Calculated properties

| Crystal | Space group | System | Method | Remark | Result |
|---|---|---|---|---|---|
| tricobalt nitride (Co3N) | P6_322 | B_N defect, 1 in every 6 substituted | HSE | - | D(E) averaged from about 0.4 eV below to about 0.4 eV above EF 0.188 states/eV per atom; spin polarisation near the Fermi level 18.74 %; total magnetic moment per cell 31.92 Bohr magnetons; maximum local spin moment 1.876 Bohr magnetons |
| Si2CGe | Cm | neutral V_Si defect (site 8 of 8), cell size N_atoms = 48 | r²SCAN | - | D(E) averaged from about 0.4 eV below to about 0.4 eV above EF 0.141 states/eV per atom |
| Al2Cu4Sr3 | C2/m | Y_Sr defect (15-fold site), 1 in every 9 substituted | HSE | - | ΔE_sub -0.37 eV |
| (11-20) SnAuAs surface | P3m1 | slab thickness = 3.9 Å | r²SCAN | - | average distance from each atom to its closest neighbor 2.594 angstrom; slab thickness between the outermost nuclei 1.928 angstrom; shortest interatomic distance 2.562 angstrom |
| SmTiGe | I4/mmm | (100) surface, 6.0 Å film | GGA-PBEsol | - | work function 3.33 eV |
| NiSn4 | P4/nbm | (100) surface, 12.5 Å film | HSE | - | work function 4.20 eV |
| WTiMo2S8 | Pmm2 | neutral Mo vacancy (site 1 of 2), 24-atom cell | rVV10 | - | D(E) averaged from about 0.4 eV below to about 0.4 eV above EF 0.642 states/eV per atom |
| (010) Ga3NAsSb surface | Imm2 | slab thickness = 3.9 Å | r²SCAN | doubtful: the k-points may have missed a band edge, or a crossing of bands | D(E) averaged from about 0.2 eV below to about 0.2 eV above EF 0.101 states/eV per atom |
| ZnCu2O4 | R3m | Al_Zn defect (6-fold site), 1 in every 4 substituted | SOGGA | - | D(E) averaged from about 0.4 eV below to about 0.4 eV above EF 0.777 states/eV per atom |
| (11-20) AlCoRh2 surface | P3m1 | slab thickness = 8.0 Å | GGA-PBEsol | - | magnetization M 0.38 μB per atom |
| La3GeSe2 | C2/m | - | HSE12s | - | D(E) averaged from about 0.4 eV below to about 0.4 eV above EF 0.289 states/eV per atom |
| LaKSiSe4 | P2_1 | Ga_Si defect, 1 in every 4 substituted | GGA-PBEsol | - | ΔE_sub 0.83 eV |
| AgPd6Hf | P4/mmm | - | r²SCAN | - | D(E) averaged from about 0.4 eV below to about 0.4 eV above EF 0.737 states/eV per atom |
| Ga3AuPd4Sr2 | P-4m2 | neutral Au_i defect, cell size N_atoms = 30 | r²SCAN | doubtful: a label or description may not fit the structure that was computed | D(E) averaged from about 0.4 eV below to about 0.4 eV above EF 0.409 states/eV per atom |
| (11-20) InZr6C surface | R-3 | slab thickness = 12.8 Å | HSE | - | calculated band gap Eg 0.00 eV |
| Zn3HgTe4 | Pmm2 | - | WC | - | electron effective mass 0.05 mₑ |
| β-magnesium molybdate | - | Si_O defect (site 2 of 5), 1 in every 32 substituted | GGA-PBEsol | doubtful: two programs disagree under PBEsol | maximum local spin moment 0.402 Bohr magnetons |
| MnAgIn2Se3S | Cm | - | r²SCAN | doubtful: it includes the strain energy of another functional's geometry | mixing energy relative to MnAgIn2Se4 and MnAgIn2S4 in the I-42m structure 0.847 meV atom⁻¹ |
| ZrTiNi2Ge4 | P4mm | - | GGA-PBEsol | - | D(E) averaged from about 0.4 eV below to about 0.4 eV above EF 0.669 states/eV per atom |
| In2AuSc3 | P4/mmm | Zn_In defect, 1 in every 8 substituted | HSE | doubtful: it includes the strain energy of another functional's geometry | ΔE_sub 0.17 eV |
| Al4PtCa | P2_1/m | In_Al defect (4-fold site), 1 in every 16 substituted | GGA-PBEsol | - | D(E) averaged from about 0.4 eV below to about 0.4 eV above EF 0.323 states/eV per atom |
| GaHgTeI | - | Cd_Ga defect in a sheet, 1 in every 9 substituted | r²SCAN+rVV10 | - | total magnetic moment per cell 1 Bohr magnetons; maximum local spin moment 0.151 Bohr magnetons |
| CoOsF6 | R-3 | (11-20) surface, 13.0 Å film | HISS | - | IP 8.76 eV |
| Ga7P3As2Sb2 | Cm | Ge_Ga defect (site 3 of 7), doped with 14.3% germanium | r²SCAN | - | calculated occupied-unoccupied gap 0.000 eV |
| V3Ag2S6Te | P-62m | - | LDA | - | D(E) averaged from about 0.4 eV below to about 0.4 eV above EF 0.458 states/eV per atom |
| MnZnAsO | P4/nmm | neutral V_As defect, cell size N_atoms = 32 | r²SCAN | - | D(E) averaged from about 0.4 eV below to about 0.4 eV above EF 0.212 states/eV per atom; spin polarisation near the Fermi level 31.86 %; maximum local spin moment 4.193 Bohr magnetons |
| BaZn2Al | R-3m | (11-20) surface, 4.4 Å film | r²SCAN | - | calculated band gap Eg 0.00 eV |
| In2BaTe4 | P4/nbm | - | GGA-PBEsol | - | compression modulus 23 GPa |
| (100) RuLa6Te5 surface | C2/m | slab thickness = 11.0 Å | r²SCAN | - | calculated band gap Eg 0.00 eV |
| (010) MoCrAs2 surface | Pmc2_1 | slab thickness = 18.7 Å | GGA-PBEsol | - | D(E) averaged from about 0.2 eV below to about 0.2 eV above EF 0.905 states/eV per atom |
| (110) Ni2PtRh surface | P4mm | slab thickness = 3.8 Å | GGA-PBEsol | - | work function 5.39 eV |
| CuTi5Sb2 | C2/c | neutral Sb_Cu defect, cell size N_atoms = 32 | r²SCAN | - | average outward displacement of the defect's nearest neighbors 0.083 angstrom; largest displacement of a host atom 0.093 angstrom |